According to r²SCAN, P on the Se site paired with Ta on the W site (P_Se–Ta_W) in 2H-WSe2 (2H polytype, at the measured lattice, charge 0, Cs symmetry, atom: the defect's P, with 2 W and 1 Ta as neighbours) has an on-site force constant (stiffest axis, with all other atoms held) of 14.6 eV/Å², an on-site force constant (middle axis, with all other atoms held) of 13.6 eV/Å² and an on-site force constant (softest axis, with all other atoms held) of 12.3 eV/Å².
At the r²SCAN level, interstitial H next to interstitial H in BN (space group F-43m) (charge 0, C3v symmetry, atom: the defect's H nearest to N, with 1 N and 1 B as neighbours) shows an on-site force constant (stiffest axis, with all other atoms held) of 51.4 eV/Å², an on-site force constant (middle axis, with all other atoms held) of 2.32 eV/Å², an on-site force constant (softest axis, with all other atoms held) of 2.13 eV/Å² and a harmonic zero-point energy with H less that with D of 92 meV.
According to r²SCAN, a S monovacancy paired with interstitial H (V_S–H_i) in 2H-WS2 (space group P63/mmc) (2H polytype, at the measured lattice, charge -1, C3v symmetry, atom: the defect's H, with 3 W and 1 S as neighbours) (remark: the ground state's spin is unsure) has an on-site force constant (stiffest axis, with all other atoms held) of 5.21 eV/Å², an on-site force constant (middle axis, with all other atoms held) of 0.90 eV/Å², an on-site force constant (softest axis, with all other atoms held) of 0.88 eV/Å² and a harmonic zero-point energy with H less that with D of 39 meV.
At the r²SCAN level, Hf on Al's site next to interstitial H in wurtzite AlN (space group P63mc) (charge -1, C1 symmetry, atom: the defect's H, with 2 Al and 1 Hf as neighbours) shows an on-site force constant (stiffest axis, with all other atoms held) of 12.5 eV/Å², an on-site force constant (middle axis, with all other atoms held) of 8.13 eV/Å², an on-site force constant (softest axis, with all other atoms held) of 5.86 eV/Å² and a harmonic zero-point energy with H less that with D of 82 meV.